Calculated properties

We ran rev-vdW-DF2 on ScInN2 (space group Pna21) and found that its mean electron mass is 0.50 electron masses.